Computed values

formula, system, method, remark, segregation energy relative to the most stable site in bulk Mo (negative = favourable) [eV]
B diffusion along the coincidence interface of Mo(110) with Si-terminated 3C-SiC(111), "periodic interface cell with 6:5 surface cells, 19.5° between the lattices, SiC strain 2.3% × 0.2%", RPBE, the same calculation in r2SCAN missed its lab check; an idealized interface; some host atoms leave their sites in the lowest form, -1.89
N diffusion along the Σ9 (221)[1-10] STGB in bcc Mo, -, RPBE, the same calculation in r2SCAN missed its lab check, -2.21
C diffusion along the coincidence interface of Mo(110) with two sheets of graphene, "16:22 coincidence cell, 6.2° rotation, graphene strained -0.1% and -2.6%", r2SCAN+rVV10, the same calculation in r2SCAN missed its lab check; an idealized interface; some host atoms leave their sites in the lowest form, -1.83
Si diffusion along the coincidence interface of Mo(001) with TiN(001), "periodic interface cell with 8:9 surface cells, 45° between the lattices, TiN strain -0.7% × -0.7%", DFT (PBEsol), the same calculation in r2SCAN missed its lab check; an idealized interface, -1.76